When Cr on Al's site in rhombohedral LaAlO3 [R-3c] (net spin 2 μB at charge +1 and 3 μB at charge 0) is calculated with HSE06 hybrid DFT, the (+/0) charge transition level above the VBM is 1.42 eV and the (+/0) charge transition level below the CBM is 4.04 eV.
When As on Ge's site next to a vacancy of O in rutile GeO2 [P42/mnm] (charge -1, atom: As with 5 O at 1.94 to 2.01 Å, part of the defect) is calculated with r2SCAN meta-GGA (remark: the vacancy's electrons may be shared out unevenly), the ground-state partial charge on arsenic from Bader analysis is 1.76 e.
We ran HSE06 hybrid DFT on V_N+O near the SiO₂-on-Si₃N₄ interface (1.8 Å into the a-Si₃N₄ from interface 1) (remark: one site in one model; a metastable level; this method missed its lab check) and found that its (+1/0) charge transition level above the a-Si₃N₄ VBM is 2.58 eV and its (0/-1) charge transition level above the a-Si₃N₄ VBM is 2.36 eV.
When an ordered monolayer of the aminosilane C10H12F5NSi (O-H* + R-SiMe2(NMe2) → O-SiMe2R* + HNMe2, R = pentafluorophenyl) on OH-covered (0001) face of α-Al₂O₃ bearing 15.3 bridging OH groups per square nanometre is calculated with optB88-vdW on rev-vdW-DF2 geometries (remark: this kind of calculation missed its lab check; at one density or more, includes a rearrangement of the surface), the grafting density giving the lowest per-molecule energy (of 2.04, 2.56 and 3.41) is 2.04 molecules/nm².
When an O atom (bonded to 3 In and 1 Zn; 2.80 Å from the defect) at an O vacancy with one H 3.7 Å away (charge -1; as H on metal; the missing O was bonded to 1 In and 2 Zn; the metals nearest to the vacant site are Zn at 1.7 Å, In at 1.8 Å, Zn at 1.8 Å, Zn at 3.0 Å and In at 3.4 Å) in amorphous In-Zn-O with In:Zn = 2:1 is calculated with LAK on r2SCAN geometries (remark: such values missed their lab check; a learned potential made the glass; it may ionize in a larger cell; metals trap two of the electrons, and in HSE06 such forms are almost never as stable as charge +1), the ¹⁷O quadrupole coupling C_Q (eQV_zz/h) is -2.18 MHz.
We ran PBEsol ΔSCF on HSE06 geometries on an N atom (bonded to 4 Ga at 1.93 to 1.98 Å; 3.1 Å from the defect's centre; 6.0 Å into the GaN from the interface at the N face (000-1) of GaN) at an N vacancy (charge +1; 6.0 Å into the GaN from the interface at the N face (000-1) of GaN) in a stack of Si₃N₄ on polar-face GaN (remark: atoms' shifts narrowly missed their lab check; one small model of the interface) and found that its ΔEB(N 1s) relative to the same atom in the defect-free system is 0.38 eV, its initial-state component of the N 1s CLS vs. the same atom in the defect-free cell is 0.49 eV and its screening part of the defect-induced N 1s core-level shift (same atom, with vs. without the defect) is -0.11 eV.
We ran DD-RSH-CAM on silicon-site zinc (Zn(Si)) in zircon-type ZrSiO₄ and found that its zero-phonon line for electron capture in charge state -1 is 5.32 eV, its structural relaxation energy after a defect of charge -1 captures an electron is 1.54 eV, its avg. phonon energy (e⁻ capture at q = -1) is 55 meV, its lower-bound estimate of the Huang–Rhys parameter S for electron trapping in charge state -1 is 28.1, its classical electron capture barrier for charge state -1 is 2.31 eV and its Eem (radiative e⁻ capture, initial charge -1) is 3.77 eV.
When the ligand transfer F* + AlCl(CH3)2 → Cl* + AlF(CH3)2, which hands Cl to the added Zr atom (originally bonded to 6 F; already with 2 Cl in place of as many F) on β-ZrF₄(100) + 1 ZrF₄ unit (lateral cell area of 1.54 nm²) is calculated with HSE06-D3(BJ)//r2SCAN+rVV10 (remark: r2SCAN+rVV10 missed its lab check on barriers; a higher saddle may lie on the way; a lower path may exist; the barrier may be largely the molecule's release from another site), the activation energy Ea, referenced to the adsorbed state is 1.15 eV, the transition-state energy relative to the separated reactants is -0.52 eV, the transition-state energy relative to the adsorbed products is 0.46 eV and the effective barrier including desorption, defined as the largest rise from any state to a later state is 1.79 eV.
When a chlorine–scandium defect pair (Cl(O)–Sc(Zr)) in monoclinic zirconium(IV) oxide [No. 14] (charge -1, spin 1/2, on the O site with 3 Zr at a mean 2.09 Å, about C1 symmetry, nucleus: Zr with 7 O at 2.07 to 2.28 Å, 3.14 Å from the atom with the most spin) is calculated with HSE06 hybrid DFT (remark: hardly checked against measurements for such a metal; much of the isotropic part may be the PAW potential's error; the isotropic part is numerically unsure by about 3 MHz; the orbital term is left out, and may be large; the isotropic part lacks core polarization), the ⁹¹Zr Fermi contact term A_iso is 33.3 MHz.
We ran optB88-vdW//rev-vdW-DF2 on the reaction RuCp2* → Ru(cyclo[CCHCHCHCH])(Cp)* + H* on Ru(10-15) precovered with 8.9 CO per nm² (1.69 nm² cell) (remark: the same calculation in rev-vdW-DF2 missed its lab check on clean surfaces' barriers; an adsorbate's ring lies on the surface, and has nearly left its metal) and found that its activation barrier relative to the adsorbed reactant is 1.10 eV.
When the band of the twist of CH2 bonded to C and O (mixed with the rock of CH3 bonded to C; 3 modes per cell) at the reacting site after the step O-H* + Hf(OEt)4 → O-Hf(OEt)3* + EtOH on Q³ α-cristobalite SiO₂(101) surface (4.9 SiOH nm⁻²) (lateral cell size 1.6 nm²) is calculated with rev-vdW-DF2 (remark: such values missed their lab check in r2SCAN+rVV10; the product may have lower forms), the intensity-weighted mean harmonic frequency is 1259 1/cm.
We ran r2SCAN+rVV10 on the reaction O-H* + SiH3(NiPr2) → O-SiH3* + HNiPr2 (first ligand exchange) on GaN(0001), with OH on three in four of the top Ga atoms and H₂O on the rest (1.05 nm² slab cell) (remark: other bonds change too; the polar slab has an unscreened field) and found that its zero-point contribution to the activation energy from an intermediate is 0.02 eV, its change in the transition-state energy on including ZPE, versus separated reactants is 0.10 eV and its change in the reaction energy on including ZPE, for separated reactants going to separated products is 0.02 eV.
We ran LAK on r2SCAN geometries on a Zn atom (bonded to 4 O; 3.18 Å from the defect) at an O vacancy with two H 2.1 and 4.1 Å away (charge +2; as one H on metal and a hydroxyl; the missing O was bonded to 1 In and 2 Ga; the metals nearest to the vacant site are Ga at 2.4 Å, In at 2.5 Å, Ga at 2.6 Å, In at 3.2 Å and In at 3.3 Å) in amorphous In-Ga-Zn oxide (In:Ga:Zn = 3:2:1) (remark: such values missed their lab check; a learned potential made the glass) and found that its zinc-67 quadrupolar coupling C_Q is 18.2 MHz.
When carbon in an interstitial position (Cᵢ) in gallium monoarsenide (charge +1, C2v symmetry, local vibrational mode: the highest of 2, mainly a stretch of Ga-C) is calculated with r2SCAN meta-GGA, the ¹²C→¹³C isotope shift of the harmonic frequency for the defect's C atom is -26.9 1/cm.
We ran HSE06 on r2SCAN+rVV10 geometries on ferroelectric orthorhombic HfO₂ (space group Pca21) with 3.12% of the anion sites occupied by Se (Hf₃₂O₆₂Se₂ cell, zero applied stress, homogeneous P reversal with polar → spacer and spacer → polar layer transformation) and found that its theoretical band gap (at the transition state) is 3.77 eV.
When antimony-site iodine (I(Sb)) in gallium(III) antimonide (best-case growth conditions for incorporation, μ_I = -1.06 eV and μ_Sb = -0.42 eV with the elemental standard states as zero) is calculated with r2SCAN+rVV10 with HSE06 band edges (remark: an unsure finite-size correction; not converged with the cell's size; not checked against measurements), the formation energy at the VBM for charge state +1 is 1.89 eV.
When a Cl atom (bonded to Ta; Cl-Ta 2.33 Å) of intact adsorbed TaCl5 on bare monoclinic HfO2(001) (coverage 0.95 per nm²) is calculated with r2SCAN ΔSCF on r2SCAN+rVV10 geometries (remark: not checked against measurements; the surface is metastable, as it has a lower form; at best metastable, as a reacted form is lower), the core-level Cl 2p3/2 binding-energy shift relative to Cl bonded to Ta in gaseous TaCl₅, a mean over 5 such atoms is -1.08 eV, the initial-state part of the Cl 2p3/2 BE shift, referenced to Cl bonded to Ta in gaseous TaCl₅, mean over 5 such atoms is 0.14 eV and the final-state (screening) contribution to the Cl 2p3/2 binding-energy shift relative to Cl bonded to Ta in gaseous TaCl₅, averaged over 5 such atoms is -1.22 eV.
We ran r2SCAN with a full core hole on an O atom (neighbours Ga at 1.77 Å (which has 4 O), Ga at 1.80 Å (4 O); 2.2 Å from the defect) at an O vacancy (charge +2; the missing O was bonded to 1 In and 2 Ga; nearest metals Ga at 2.0 Å, In at 2.4 Å, Ga at 2.5 Å, Ga at 3.4 Å and Ga at 3.7 Å) in amorphous In-Ga-O with In:Ga = 1:5 (convolved with a 1 eV broadening function, energies calibrated on the observed peak of ZnO) (remark: such values missed their lab check; a learned potential made the glass; the structure isn't a minimum in HSE06; includes a lasting rearrangement of the glass) and found that its X-ray absorption onset E_onset at the O K edge (0.25 Mb criterion) is 531.30 eV, its O K-edge XAS intensity-weighted average energy (IWAE, 528–548 eV) is 538.56 eV, its position of the 1st of 4 absorption peaks at the O K edge is 533.2 eV, its E_peak (O K-edge XAS, 2nd of 4 peaks) is 536.1 eV, its O K-edge photoabsorption peak location (no. 3 of 4) is 541.6 eV and its O K-edge NEXAFS peak position (4th of 4) is 543.9 eV.
We ran HSE06 hybrid DFT on an interfacial N dangling bond backed by two Al and one Ga, with F added, in Si₃N₄ on the polar faces of Al₀.₂₅Ga₀.₇₅N (1.0 Å inside Al₀.₂₅Ga₀.₇₅N from interface 2, Si₃N₄/Al₀.₂₅Ga₀.₇₅N on the (0001̄) N face) (remark: one site in one model; the site was built around H, so may be tight; a lower structure may be missing; the passivant doesn't stay bonded at the defect; the defect moves or rebonds away from this site; its depth differs with its charge; not checked against measurements) and found that its passivation energy referenced to molecular F₂ (negative = exothermic, EF at mid-gap of Al₀.₂₅Ga₀.₇₅N) is -1.96 eV and its passivation ΔE (exothermic negative) for reaction with HF giving off 1/2 H₂, Fermi level at gap center of Al₀.₂₅Ga₀.₇₅N is 0.95 eV.
When aqueous [Ru(NH3)5(H2O)2]⁴⁺ (capped trigonal prismatic, singlet) is calculated with B3LYP-D4/C-PCM with no outer waters, the largest harmonic wavenumber is 3776 1/cm.
When C on B's site next to a vacancy of B in h-BN [P63/mmc] (at the measured lattice, charge -1, spin 1/2, about Cs symmetry, nucleus: B with 3 N at 1.39 to 1.50 Å, 1.39 Å from the atom with the most spin) is calculated with PBEsol on HSE06 geometries, the isotropic hyperfine parameter a for ¹¹B is 6.41 MHz, the ¹¹B anisotropic hyperfine constant b (A∥ = a + 2b) is 5.01 MHz, the ¹¹B nuclear quadrupole coupling eQV_zz/h is 3.00 MHz and the net spin within the atom's Voronoi cell is 0.012 electrons.
We ran ωB97M-V/SMD//B3LYP-D4 on the H₃PO₄-promoted aqueous hydrolysis of the Si-Si bond of SiH₂F-SiH₃ (Si cluster model) (3 additional explicit water molecules, 1 M etchant, associative mechanism) (remark: this method missed its lab check; the vibrations don't confirm a saddle) and found that its gas-phase electronic contribution to ΔG‡ at 25 °C is 29.2 kJ/mol, its implicit solvation term in ΔG‡ (25 °C) is 24.7 kJ/mol, its ΔZPVE term in ΔG‡ (25 °C) is -1.6 kJ/mol, its thermal correction to ΔH‡ at 25 °C (ZPE not included) is -0.4 kJ/mol and its −TΔ‡S (25 °C) is 51.7 kJ/mol.
When the first transition state in the aqueous cleavage of the Si-Si bond of SiH(OSiH3)(SiH3)-SiH3 (a cluster model of silicon's native oxide) by NH2O⁻ (3 further explicit waters, etchant at 1 mol/L, associative path; at this point: Si-O forms and H transfer) is calculated with ωB97M-V/SMD//B3LYP-D4, the Si-Si Wiberg bond order (bond to the leaving group) is 0.96, the IAO charge on the central Si atom is 0.67 e, the charge of the departing Si atom in the intrinsic atomic orbital basis is 0.35 e and the Si-O WBO (bond being formed) is 0.12.
When solid Ag4(C6H14PSSe)4 (C6H14PSSe has SMILES CC(C)P(=S)([Se-])C(C)C) (disordered molecular crystal modeled as ordered, space group P21/c, 4 formula units in the primitive cell) is calculated with rev-vdW-DF2, the mean distance between bonded silver and sulfur atoms is 2.513 angstrom, the mean distance between bonded silver and selenium atoms is 2.635 angstrom, the ⟨d(Ag–Ag)⟩ for bridged pairs is 3.017 angstrom, the nearest C–H distance between neighboring molecules is 2.52 angstrom, the nearest S–H distance between neighboring molecules is 2.78 angstrom and the min. intermol. H-H dist. is 2.10 angstrom.